First-principles data

According to r²SCAN, Sr2Ag7In12 (space group P-6) has a mean Bader basin volume (Sr) of 21.1 Å³, a mean Bader basin volume (Ag) of 23.9 Å³ and a mean Bader basin volume (In) of 24.2 Å³.
According to r²SCAN, Sr3PdIn3Sn2 (space group P-62m, #189) has a mean Bader basin volume (Sr) of 20.2 Å³, a mean Bader basin volume (Pd) of 27.5 Å³, a mean Bader basin volume (In) of 28.6 Å³ and a mean Bader basin volume (Sn) of 39.2 Å³.
At the r²SCAN level, FePd5Pt6 (space group Immm, #71) shows a mean Bader basin volume (Fe) of 9.7 Å³, a mean Bader basin volume (Pd) of 14.0 Å³ and a mean Bader basin volume (Pt) of 16.5 Å³.
At the r²SCAN level, Mg3RhAl3Si2 (space group P-62m) shows a mean Bader basin volume (Mg) of 6.1 Å³, a mean Bader basin volume (Rh) of 36.0 Å³, a mean Bader basin volume (Al) of 9.5 Å³ and a mean Bader basin volume (Si) of 34.8 Å³.